First-principles data

Q: What does r²SCAN give for the CrB-type ScSi (101) surface?
A: The surface formation energy is 1.32 J m-2.

Task: estimate the r²SCAN result for the orthorhombic V3BO6 (101) surface (Pnma, No. 62).
Answer: surface formation energy 1.56 J m-2

Task: estimate the r²SCAN result for the monoclinic Ca2Y2Al4O11 (100) surface (Cm, No. 8).
Answer: surface formation energy 1.44 J m-2

Task: estimate the r²SCAN result for the tetragonal PbTeO3 (201) surface.
Answer: surface formation energy 0.33 J m-2